r2SCAN+rVV10 gives wz-GaN with a cation-site Nd concentration of 33.3% (relaxed lattice parameters and positions (zero stress), one Ga₃₂Nd₁₆N₄₈ SQS, no configurational averaging) a mean in-plane Born effective charge of Ga (plane normal to c) of 2.74 e, an average Born effective charge of Ga along the c axis of 2.82 e, a mean in-plane Born effective charge of Nd (plane normal to c) of 3.49 e, an average Born effective charge of Nd along the c axis of 3.65 e, a mean in-plane Born effective charge of N (plane normal to c) of -2.99 e and an average Born effective charge of N along the c axis of -3.10 e.